Simulation summary

Task: estimate the derived from HSE06 and from r²SCAN's bands fitted to HSE06's (with spin-orbit coupling) result for InTiTaO$_{6}$ (Pc) (temperature: 300, bands: hse06, carriers: holes, doping: 19).
Answer: theoretical E$_{g}$ (with SOC) 4.15 eV